Calculated properties

## second transition state for cleavage of the Si-N bond in the silicon nitride cluster model Si(OH)3-NH2 by aqueous HF2⁻, 6 further explicit waters, etchant at 1 mol/L, associative path; at this point: Si-N breaks
ωB97M-V/SMD//B3LYP-D4 results
Si–N(leaving group) Wiberg bond index: 0.05
intrinsic atomic orbital (IAO) charge on the Si center: 1.97 e
IAO atomic charge on the departing N atom: -0.86 e